| Crystal | Space group | Functional | Result |
|---|---|---|---|
| BaInAl | I4/mmm | PET-OMAD-S (machine-learned potential) | lowest optical phonon frequency at Γ (imaginary shown as negative) 60.78 cm⁻¹ |
| RuCo₂Al₃ | P4/mmm | r²SCAN | ρ_0λ along c 20.37 10⁻¹⁶ Ω m² |